Calculated properties

HSE06@PBE predicts that a sheet of As2O3 (space group Fdd2) (2 layers) has a conduction band minimum below the vacuum level of 1.70 eV.
HSE06@PBE predicts that a sheet of Sn2SSe3 (space group Pc) (1 layer) (remark: doubtful) has a conduction band minimum below the vacuum level of 4.92 eV.
r2SCAN predicts that the (100) facet of AlGaInN<sub>3</sub> (space group C2/m) (15.0 Å film) has a conduction band minimum below the vacuum level of 6.50 eV.
HSE06@PBE predicts that a 2D slab of Pt<sub>3</sub>S<sub>3</sub>Se<sub>2</sub>Te (remark: doubtful) has a conduction band minimum below the vacuum level of 3.80 eV.
HSE06@PBE predicts that the (110) surface of zinc-blende AlP (space group F-43m) (9.7 Å film) has a conduction band minimum below the vacuum level of 4.44 eV.
r2SCAN+D3(BJ)-ATM predicts that a sheet of Mo3S4Se2 (remark: doubtful) has a conduction band minimum below the vacuum level of 4.50 eV.
HSE06@PBE predicts that a (100) film of SrCdGeTe4 (about 13 Å thick (on the ordered crystal's own axes), with Se for the outermost Te) has a conduction band minimum below the vacuum level of 4.51 eV.
r2SCAN gives the (11-20) facet of CdHgS<sub>4</sub>Zn<sub>2</sub> (space group P3m1) (3.9 Å film) a conduction band minimum below the vacuum level of 3.56 eV.
PBE predicts that a 2D slab of molybdenum diselenide has a conduction band minimum below the vacuum level of 3.87 eV.
LDA predicts that the (010) facet of tin monosulfide (space group Pnma) (4.0 Å film) has a conduction band minimum below the vacuum level of 4.12 eV. Experiment gives SnS (Pnma) an electron affinity of 3.65 eV (single crystal, 300 K, XPS and IPES).
r2SCAN gives the (100) facet of cubic germanium telluride (space group Fm-3m) (12.0 Å film) (remark: doubtful: the cells may differ in a second way, such as a distortion that only some of them made, so their differences needn't come from the stated change) a conduction band minimum below the vacuum level of 3.83 eV. Experiment gives GeTe (R3m) an electron affinity of 4.2 eV (2e+20 carriers per cm³, from Al-Al2O3-GeTe junction, tunnelling).
optB88-vdW gives a 2D slab of tin monoxide (space group Pmn2<sub>1</sub>) (4 layers) a conduction band minimum below the vacuum level of 3.55 eV. Experimentally, SnO (P4/nmm) has an electron affinity of 3.8 eV (printed film about 4 nm thick, UPS).